First-principles data

Task: estimate the transition-state theory on rev-vdW-DF2//r2SCAN+rVV10 result for the reaction [C6H5N]H* + SiH3(NiPr2) → [C6H5N]SiH3* + HNiPr2 (SiH3(NiPr2) = (diisopropylamino)silane) at a full inhibitor layer of aniline (bound by aniline → C6H6N* + ½ H2; 2.7 per nm²) on clean tungsten (110) surface (1.48 nm² cell, gas at 10 Pa) (remark: not checked against measurements; an unconfirmed saddle; other bonds change too; the true top may be higher; with estimated vibrations).
Answer: log10 k$_{fwd}$ (k$_{fwd}$ in s⁻¹, adsorbed reactant) at 250 °C 7.6

Q: What does transition-state theory on rev-vdW-DF2//r2SCAN+rVV10 give for the reaction HfCp(NMe2)3 → Hf(C5H5)(NMe2)2* + NMe2* (HfCp(NMe2)3 = (cyclopentadienyl)tris(dimethylamido)hafnium) on bare WC(0001) with an outermost W layer (0.88 nm² cell, gas at 10 Pa) (remark: this method missed its lab check on sticking probabilities; crowded by its periodic images; with estimated vibrations)?
A: The log10 k$_{fwd}$ (k$_{fwd}$ in s⁻¹, adsorbed reactant) at 250 °C is 4.6.

Task: estimate the transition-state theory on rev-vdW-DF2//r2SCAN+rVV10 result for the reaction HfCpCl3 → Hf(C5H5)Cl2* + Cl* (HfCpCl3 = trichloro(cyclopentadienyl)hafnium) at a full inhibitor layer of acetic acid (bound by AcOH → C2H3O2* + ½ H2; 6.7 per nm²) on clean copper (111) surface (1.48 nm² cell, gas at 10 Pa) (remark: not checked against measurements; an unconfirmed saddle; the inhibitors move aside, over an unknown barrier; with estimated vibrations).
Answer: log10 k$_{fwd}$ (k$_{fwd}$ in s⁻¹, adsorbed reactant) at 250 °C 1.7

Task: estimate the transition-state theory on optB88-vdW//r2SCAN+rVV10 result for the reaction HfCl4 → HfCl3* + Cl* at a full inhibitor layer of butanethiol (bound by BuSH + OH* → C4H9S* + H2O; 5.8 per nm²) on hydroxylated hexagonal La2O3(0001), with 10.0 OH per nm² (1.20 nm² cell, gas at 10 Pa) (remark: not checked against measurements; an unconfirmed saddle; the inhibitors move aside, over an unknown barrier; the slab has a lower form; the surface has many forms, and lower ones may exist; with estimated vibrations).
Answer: log10 k$_{fwd}$ (k$_{fwd}$ in s⁻¹, adsorbed reactant) at 250 °C -13.1

Task: estimate the transition-state theory on optB88-vdW//r2SCAN+rVV10 result for the reaction O-[C3H9Si]* + Ta(NtBu)(NMe2)3 → O-Ta(NtBu)(NMe2)2* + [C3H9Si]NMe2 (Ta(NtBu)(NMe2)3 = (tert-butylimido)tris(dimethylamido)tantalum) at a full inhibitor layer of (dimethylamino)trimethylsilane (bound by SiMe3(NMe2) + H* → SiC3H9* + C2H7N; 2.8 per nm²) on a-SiO$_2$ with a surface OH coverage of 4.1 per nm² (1.45 nm² cell, gas at 10 Pa) (remark: not checked against measurements; from a constrained structure, not a true saddle; one patch of a glass that a learned potential made; the slab has a lower form; with estimated vibrations).
Answer: log10 k$_{fwd}$ (k$_{fwd}$ in s⁻¹, adsorbed reactant) at 250 °C -13.4

Task: estimate the transition-state theory on optB88-vdW//r2SCAN+rVV10 result for the reaction Mo(NtBu)2(NMe2)* + H2 → MoH(NtBu)(NHtBu)(NMe2)* on Cu2O(100) with 5.6 bridging OH per nm² (a model of copper's native oxide), carrying the product of O-H* + Mo(NtBu)2(NMe2)2 → O-Mo(NtBu)2(NMe2)* + HNMe2 (1.43 nm² cell, gas at 10 Pa) (remark: not checked against measurements; a higher saddle may lie on the way; with estimated vibrations).
Answer: log10 k$_{fwd}$ (k$_{fwd}$ in s⁻¹, adsorbed reactant) at 250 °C 2.4

Task: estimate the transition-state theory on optB88-vdW//r2SCAN+rVV10 result for the reaction Ru(EtCp)2 → Ru(EtCp)* + EtCp* (Ru(EtCp)2 = bis(ethylcyclopentadienyl)ruthenium) at a full inhibitor layer of butylphosphonic acid (bound by BuPO3H2 → PC4H10O3* + ½ H2; 5.4 per nm²), less one molecule per cell, on clean cobalt (0001) surface (1.47 nm² cell, gas at 10 Pa) (remark: not checked against measurements; a surface atom is drawn up, over an unknown barrier; from a constrained structure, not a true saddle; with estimated vibrations).
Answer: log10 k$_{fwd}$ (k$_{fwd}$ in s⁻¹, adsorbed reactant) at 250 °C -37.7

Task: estimate the transition-state theory on ωB97M-V//r2SCAN+rVV10 result for the reaction O-H* + Hf(OiPr)4 → O-Hf(OiPr)3* + iPrOH (Hf(OiPr)4 = tetraisopropoxohafnium) at a full inhibitor layer of aniline (bound by aniline + OH* → C6H6N* + H2O; 4.2 per nm²) on a-HfO$_2$ with a surface OH coverage of 6.7 per nm² (1.19 nm² cell, gas at 10 Pa) (remark: not checked against measurements; a surface atom is drawn up, over an unknown barrier; an unconfirmed saddle; crowded by its periodic images; one patch of a glass that a learned potential made; with estimated vibrations).
Answer: log10 k$_{fwd}$ (k$_{fwd}$ in s⁻¹, adsorbed reactant) at 250 °C -6.1